Calculated properties

Within ωB97M-V//ωB97X-D3(BJ), gaseous SiH3(OMe) (name: methoxysilane) is found to have a proportion of O 2p character in the vertically ionised molecular orbital of 60 %, a proportion of H 1s character in the vertically ionised molecular orbital of 31 %, a proportion of C 2p character in the vertically ionised molecular orbital of 4 % and an RMS radius of the orbital vacated by vertical ionization of 1.6 Å.